Computed values

dangling bond of N3≡Ga• type near the SiO2 interface with both polar faces of GaN, 0.7 Å into the GaN from interface 1, the Ga face, (0001), of GaN against SiO2, total charge 0, reaction: Ga• + HCl → Ga-Cl + H / DFT-r2SCAN (remark: one path at one site in one model; the released atom ends up bonded, not free; an end point may not be fully relaxed; the climb out of an intermediate well exceeds this barrier; more than one step, with one saddle converged; not checked against measurements) / backward barrier: 0.28 eV
a Ga dangling bond (backed by three N) near the interface of Al2SiO5 on GaN(0001), 0.9 Å into the GaN from interface 1, the Ga face, (0001), of GaN against Al2SiO5, total charge 0, reaction: among the atoms of Ga• + H2, a step that breaks H-H and forms Ga-H / RPBE (remark: one path at one site in one model; a more direct path may be much lower; the end was held apart, and is no minimum; not checked against measurements) / backward barrier: 0.18 eV